At the HSE level, the tetragonal Au4HfMg3(110) surface (space group P4/mmm, tetragonal) (slab thickness = 6.9 Å) shows a theoretical energy band gap of 0.0 eV.
According to HSE, tetragonal LaMoN2 (space group P4/mmm, tetragonal) has a density of states within about 0.4 eV of the Fermi energy of 0.263 states/eV per atom, a Voigt–Reuss–Hill shear modulus of 126.6 GPa, a Hill-averaged Young's modulus of 313.4 GPa, a polycrystalline Poisson's ratio ν (Hill average) of 0.238, a longitudinal wave speed cL in a polycrystal of 6.908 km s⁻¹ and a transverse wave speed cT in a polycrystalline solid of 4.052 km s⁻¹.